DFT results

crystal & symmetry & case & functional & remark & result \\
\hline
Al2TeS2 & I41md & (110) surface & r2SCAN meta-GGA & on (110), N next to Al, H to Al and S & dissociation barrier of adsorbed NH3 (r2SCAN) 1.23 eV; transition-state (TS) energy for NH3 splitting at the r2SCAN level -0.47 eV \\
CsAgHfSe2S & P21/m & - & r2SCAN+rVV10 & - & computed Eg^dir 0.91 eV \\